Computed values

At the DFT (LDA) level, cubic TiV$_3$N$_4$ in No. 221 shows a density of states within about 0.4 eV of the Fermi level of 0.714 states/eV per atom. At the DFT (r2SCAN) level, Ti2MnRh2CuGa2 in P-4m2 shows a lattice constant a of 4.211 Å and a lattice constant c of 6.067 Å. Measurements on Ba2UMnO6 (Fm-3m) find a = 8.52 Å ((NH4)3FeF6 type). According to DFT-PBEsol, cubic Ba$_2$UMnO$_6$ in No. 225 has a lattice constant a of 8.359 Å, a density of 7.546 g/cm³, a mean distance to the nearest neighbour of 2.261 Å and a mean distance from O to its 2 nearest neighbours of 2.090 Å. At the DFT (r2SCAN) level, a neutral Ag vacancy (5-fold site) in Ca2Ag3AlSn4 in P-4m2 (30-atom cell) shows a mean outward shift of the defect site's first shell of neighbours of -0.162 Å and a largest shift of a host atom of 0.338 Å. According to DFT (LDA), monoclinic MgZn$_5$STe$_4$Se in No. 6 (remark: doubtful: it includes the strain energy of another functional's geometry) has a formation energy of -0.4 eV/atom. At the rev-vdW-DF2 level, a sheet of rhombohedral CrCl3 in R-3 (1 layer) shows a cleavage energy of 0.2 J/m2. At the DFT-PBEsol level, the (1 1 0) tetragonal VNi$_2$Al surface in No. 123 (3.7 Å thin film) shows a density of states within about 0.2 eV of the Fermi level of 1.074 states/eV per atom, a spin polarisation near the Fermi level of 6.57 % and a largest spin moment on one atom of 0.575 μB. According to hybrid DFT (HSE06), tetragonal Ta$_2$Mo$_3$ in No. 123 (remark: doubtful: it includes the strain energy of another functional's geometry) has a formation energy of -0.2 eV/atom. At the DFT (r2SCAN) level, the neutral Va$_{Zr}$ defect in hexagonal HfZrNbN$_3$ in No. 187 (supercell size: 48 atoms, reference: pure elements) shows a formation energy of 3.2 eV. According to OFR2, W substituting for Ru (next to 2 Al, 2 Rh, 4 Ru and 6 Ti) in Ti2Ru3RhAl2 in Pmm2 (1 in 12) (remark: doubtful: it includes the strain energy of another functional's geometry) has a substitution energy of 2.4 eV. According to GW (G0W0 from r²SCAN), a (0001)-oriented surface of rhombohedral scandium sesquitelluride (Sc$_2$Te$_3$) in No. 167 (13.2 Å thin film) has a calculated band gap of 1.7 eV. According to optPBE-vdW, the (0 1 0) orthorhombic Y$_6$RhZn$_5$ surface in No. 65 (22.2 Å thin film) (remark: doubtful: it includes the strain energy of another functional's geometry) has a surface energy of 1.2 J/m2. At the DFT (r2SCAN) level, Li substituting for Ni in Rh2PtNi in P4/mmm (1 in 8) shows a lattice constant a of 3.767 Å, a lattice constant c of 3.807 Å, a mean distance from the doped site to its 12 nearest neighbours of 2.682 Å and a change in volume per atom of 0.037 %. At the r²SCAN+D3(BJ) level, the neutral Va$_{S}$ defect (next to 2 Sn and 1 Zr) in monoclinic ZrSnS$_4$ in No. 12 (supercell size: 36 atoms, reference: pure elements) shows a formation energy of 2.9 eV. According to PET-MAD-S 1.6 (machine-learned potential), orthorhombic HfTi$_4$W in No. 65 has a shear modulus (Hill average) of 42.93 GPa, a Young's modulus (Hill average) of 114.3 GPa, a highest zone-centre vibration of the computed cell of 232.0 cm⁻¹, an energy of mixing from Ti5W and Hf5W in the Cmmm structure of 3.802 meV/atom, a Poisson's ratio (Hill average) of 0.332 and a longitudinal speed of sound in a polycrystal of 4.474 km/s. At the DFT (LDA) level, a sheet of monoclinic CoAsO$_4$ in No. 12 (2 ML) shows a hole mass (harmonic mean over directions) of 4.017 m_e.